compound & symmetry & functional & theoretical minimum direct gap minus fundamental gap from G0W0, excluding exciton binding [eV] \\
\hline
NaTaN2 & R-3m & G0W0 from r2SCAN & 0.64 \\